Simulation summary

We ran HISS on an O vacancy near the interface of Hf0.5Zr0.5O2/SiO2 on Si(001) (4.7 Å into the amorphous Hf0.5Zr0.5O2 from interface 3, the second interface of SiO2 with Hf0.5Zr0.5O2, at a site bonded to 2 Hf + 1 Zr, Fermi level at the VBM of Si, against O2 molecules) (remark: one site in one model; not checked against measurements) and found that its formation energy of the defect with charge q = 0 is 6.75 eV.
We ran rev-vdW-DF2 on Ti(HN(CH3)2)(N(CH3)2)(NH) adsorbed on N/Ti-terminated TiN(100) (remark: this method missed its lab check) and found that its E$_f$ (vs. Ti(s), CH$_4$(g), NH$_3$(g), H$_2$(g)) is 1.10 eV.
We ran r²SCAN on interstitial H near the interface of amorphous Al2O3 on β-Ga2O3(-201) (0.0 Å into the β-Ga2O3 from interface 2, bonded to 1 O at charge +1, bonded to 1 Ga at charge -1, Fermi level at the VBM of β-Ga2O3, against H2 molecules) (remark: one site in one model; not checked against measurements) and found that its formation energy of the defect with charge q = +1 is -2.61 eV.
We ran HSE06 (relaxed in HSE06) on interstitial molecular N$_2$ in amorphous indium gallium oxide (In:Ga = 2:1) (averaged over sites adjacent to voids, E$_F$ at the CBM, relative to N$_2$ gas) (remark: a learned potential made the glass; not checked against measurements; without dispersion) and found that its formation energy at charge 0 is 1.87 eV.
We ran RPBE//rev-vdW-DF2 on Ti* on Si-terminated C54-TiSi$_2$(111) (Si precoverage 8.8 nm⁻²) (1.36 nm² surface supercell) (remark: the same calculation in rev-vdW-DF2 missed its lab check on clean surfaces) and found that its formation energy relative to Ti(s) is -0.63 eV and its ΔE$_{ads}$ relative to the clean surface (positive = weaker adsorption) is -0.35 eV.
When adsorbed CHCHCHCHCCHC on Ir(111) is calculated with optB88-vdW//rev-vdW-DF2 (remark: the same calculation in rev-vdW-DF2 missed its lab check), the formation energy relative to CH$_4$(g) and H$_2$(g) is 6.44 eV.
We ran RPBE//rev-vdW-DF2 on MoO adsorbed on Si-terminated tetragonal MoSi2(112) precovered with 16.9 Si per nm² (1.24 nm² cell) (remark: the same calculation in rev-vdW-DF2 missed its lab check on clean surfaces; the surface itself rearranges; the layer rearranges into a lower form than its reference; the layer has a lower arrangement that the search missed) and found that its formation energy, ΔE$_{form}$, using solid Mo, H$_2$O gas and H$_2$ gas as references is -0.12 eV and its ΔE$_{ads}$ relative to the clean surface (positive = weaker adsorption) is 0.43 eV.
When adsorbed CH$_2$C(C)C(C)CH$_2$O on Ru(0001) is calculated with RPBE//rev-vdW-DF2 (remark: the same calculation in rev-vdW-DF2 missed its lab check), the formation energy E$_f$ with respect to gaseous CH$_4$, H$_2$O and H$_2$ is 8.51 eV.
We ran HSE on N on O's site in amorphous In-Ga oxide (In:Ga = 1:2) (at an O site originally bonded to Ga at 1.84 Å, Ga at 1.88 Å, In at 2.17 Å, Fermi level at the conduction band minimum, against ½N2 and ½O2) (remark: a learned potential made the glass; not checked against measurements, and a related check on crystals missed; one site in one model; includes a lasting rearrangement of the glass) and found that its formation energy at charge +1 is 5.52 eV.
When CH3N(CH2)CHC(CH2)O adsorbed on Cu(111) is calculated with r²SCAN+rVV10//rev-vdW-DF2 (remark: the same calculation in rev-vdW-DF2 missed its lab check), the formation energy referenced to gas-phase CH$_4$, H$_2$O, NH$_3$ and H$_2$ is 6.63 eV.
When Cp adsorbed on Si-terminated MnP-type RhSi(011) (axes b < a < c) is calculated with rev-vdW-DF2 (remark: this method missed its lab check), the formation energy relative to CH$_4$(g) and H$_2$(g) is 5.00 eV.
When MoNCl$_4$/β-Mo$_2$N(001) (mixed Mo/N termination) is calculated with optB88-vdW//rev-vdW-DF2 (remark: the same calculation in rev-vdW-DF2 missed its lab check; some starts fell apart, so it may be short-lived), the E$_f$ (vs. Mo(s), HCl(g), NH$_3$(g), H$_2$(g)) is -6.34 eV.
We ran r²SCAN+rVV10//rev-vdW-DF2 on C2 on Al/Ir-terminated IrAl(110) (remark: the same calculation in rev-vdW-DF2 missed its lab check) and found that its formation energy relative to CH$_4$(g) and H$_2$(g) is 3.70 eV.
When the O-site F dopant in amorphous InGaZnO (In/Ga/Zn = 3/1/2) (in place of an O atom that was bonded to Zn at 1.93 and 1.94 Å and In at 2.05 Å, Fermi level at the bottom of the conduction band, with 1/2 F$_2$ and 1/2 O$_2$ as references) is calculated with r²SCAN (remark: a learned potential made the glass; not checked against measurements; one site in one model), the formation energy at charge +1 is -1.18 eV.
We ran optB88-vdW//rev-vdW-DF2 on adsorbed SiHBr on W(110) (remark: the same calculation in rev-vdW-DF2 missed its lab check) and found that its formation energy E$_f$ with respect to gaseous SiH$_4$, HBr and H$_2$ is -2.74 eV.
When interstitial oxygen in amorphous indium gallium oxide (In:Ga = 1:1) (at a site where it rests at charge 0 as a peroxide ion, with O bonded to Ga at 1.92 Å, In at 2.27 Å, and O bonded to Ga at 1.91 Å, Ga at 2.05 Å, Fermi level at the conduction band minimum, against ½O2) is calculated with r²SCAN (remark: a learned potential made the glass; not checked against measurements, and a related check on crystals missed; one site in one model), the formation energy at charge 0 is 0.74 eV and the formation energy at charge -2 is -0.31 eV.
We ran optB88-vdW//rev-vdW-DF2 on Rh(CH3NC(CH3)NCH2)(CO)2 adsorbed on Rh(111) (remark: the same calculation in rev-vdW-DF2 missed its lab check; a bond is so stretched that an adsorbate may be little more than its pieces; a ligand is bound by another atom than usual) and found that its E$_f$ [Rh(s)/CH$_4$(g)/NH$_3$(g)/H$_2$O(g)/H$_2$(g) references] is 5.63 eV.
We ran RPBE//rev-vdW-DF2 on CN adspecies on the Si termination of NbSi$_2$(10$\bar{1}$2) (remark: the same calculation in rev-vdW-DF2 missed its lab check) and found that its formation energy E$_f$ with respect to gaseous CH$_4$, NH$_3$ and H$_2$ is 2.49 eV.
We ran optB88-vdW//rev-vdW-DF2 on CHOH on F/Mo(110) at an F precoverage of 10.7 atoms/nm² (1.12 nm² surface supercell) (remark: the same calculation in rev-vdW-DF2 missed its lab check on clean surfaces; the layer rearranges into a higher form than its reference, and a lower one may exist; the layer has a lower arrangement that the search missed) and found that its formation energy E$_f$ with respect to gaseous CH$_4$, H$_2$O and H$_2$ is 1.06 eV.
When an interstitial O$_2$ molecule in amorphous In-Ga-Zn oxide (In:Ga:Zn = 1:1:2) (E$_F$ = E$_{CBM}$, with respect to O$_2$(g), site bordering a void, geometry at charge 0: spin-triplet O$_2$, both O atoms without metal bonds) is calculated with HSE (remark: a learned potential made the glass; not checked against measurements, and a related check on crystals missed; without dispersion; one site in one model; includes a lasting rearrangement of the glass), the formation energy at charge -2 is -0.74 eV.
We ran r²SCAN+rVV10//rev-vdW-DF2 on SiH3SiH2SiH2 adsorbed on Si-terminated CoSi2(111) (remark: the same calculation in rev-vdW-DF2 missed its lab check; a pose with a barely broken bond is lower; some starts fell apart, so it may be short-lived) and found that its formation energy relative to SiH$_4$(g) and H$_2$(g) is -1.11 eV.
We ran r²SCAN+rVV10//rev-vdW-DF2 on C2H5 adsorbed on Al/Ni-terminated NiAl(110) precovered with 4.3 CN per nm² (0.94 nm² cell) (remark: the same calculation in rev-vdW-DF2 missed its lab check on clean surfaces; the search may have missed a lower arrangement of the layer) and found that its formation energy relative to CH$_4$(g) and H$_2$(g) is 1.52 eV and its ΔE$_{ads}$ relative to the clean surface (positive = weaker adsorption) is -0.14 eV.
When the O-site N dopant in amorphous InGaZnO (In/Ga/Zn = 3/1/1) (O site initially coordinated by four In (2.10, 2.18, 2.23, 2.40 Å), Fermi level at the CBM, chemical potentials from ½N$_2$ and ½O$_2$) is calculated with DD-PBE0 (remark: a learned potential made the glass; not checked against measurements, and a related check on crystals missed; one site in one model), the formation energy at charge +1 is 6.40 eV and the formation energy at charge -1 is 3.50 eV.
We ran RPBE on r²SCAN geometries on a neutral C vacancy in HfC [Fm-3m] (rich limits set by the pure elements or spontaneous vacancies, ignoring other compounds) (remark: not checked against measurements) and found that its Hf-rich formation energy is 0.00 eV and its C-rich formation energy is 1.12 eV.
When interstitial oxygen in amorphous InGaZnO$_4$ quenched at 270 K/ps (at a site where it rests at charge 0 as a peroxide ion, with O bonded to Zn at 2.00 Å, In at 2.09 Å, and O bonded to In at 2.12 Å, Zn at 2.27 Å, Zn at 2.32 Å, Fermi level at the conduction band minimum, against ½O2) is calculated with r²SCAN (remark: a learned potential made the glass; not checked against measurements, and a related check on crystals missed; a single hole may be bound too weakly; one site in one model; includes a lasting rearrangement of the glass), the formation energy at charge -1 is -0.91 eV.
We ran optB88-vdW//rev-vdW-DF2 on adsorbed CH$_3$C(C)CH$_3$ on Ni(111) (remark: the same calculation in rev-vdW-DF2 missed its lab check) and found that its formation energy relative to CH$_4$(g) and H$_2$(g) is 2.81 eV.
We ran HISS on the O-site N dopant in amorphous InGaZnO (In/Ga/Zn = 5/1/3) (E$_F$ at the CB minimum, chemical potentials set to half the N$_2$ and O$_2$ energies, oxygen site previously 1.79 Å from Ga, 1.88 Å from Zn and 2.10 Å from In) (remark: a learned potential made the glass; not checked against measurements, and a related check on crystals missed; a single hole may be bound too weakly; one site in one model) and found that its formation energy at charge 0 is 4.84 eV.
When CH3CCHCCH2 adsorbed on Al/Sc-terminated Al3Sc(111) is calculated with optB88-vdW//rev-vdW-DF2 (remark: the same calculation in rev-vdW-DF2 missed its lab check), the formation energy relative to CH$_4$(g) and H$_2$(g) is 4.69 eV.
When interstitial fluorine in amorphous gallium zinc oxide (Ga:Zn = 1:5) (site occupied as fluoride at defect charge -1, F lying 1.99 Å from one Ga and 2.05 and 2.27 Å from two Zn cations, electron chemical potential at the CBM, ½F$_2$ reference state) is calculated with r²SCAN (remark: a learned potential made the glass; not checked against measurements; one site in one model), the formation energy at charge -1 is -3.49 eV.
We ran optB88-vdW//rev-vdW-DF2 on CHNH$_2$ adspecies on the Al termination of Al$_3$Ti(110) (remark: the same calculation in rev-vdW-DF2 missed its lab check) and found that its formation energy E$_f$ with respect to gaseous CH$_4$, NH$_3$ and H$_2$ is 1.33 eV.
When interstitial chlorine in amorphous indium zinc oxide (In:Zn = 5:1) (for E$_F$ at the CB minimum and ½Cl$_2$ as the reservoir, at the position where Cl settles at charge -1 as chloride, with bond distances to In of 2.57, 2.68 and 2.95 Å) is calculated with HSE (remark: a learned potential made the glass; not checked against measurements; one site in one model), the formation energy at charge -1 is 0.17 eV.
When an O vacancy near the interface of amorphous SiO2 on amorphous InGaZnO4 (model 2) (2.3 Å into the amorphous InGaZnO4 from interface 1, at a site bonded to 1 Ga + 1 In + 1 Zn, Fermi level at the VBM of amorphous InGaZnO4, against O2 molecules) is calculated with HSE (remark: one site in one model; includes a wider rearrangement of the stack; not checked against measurements), the formation energy of the defect with charge q = 0 is 4.01 eV.